First-principles data

Within DFT-HSE06, intermetallic MnAu4Ag (space group P4/mmm, #123) (remark: not the ground state) is found to have a calculated band gap of 0.00 eV.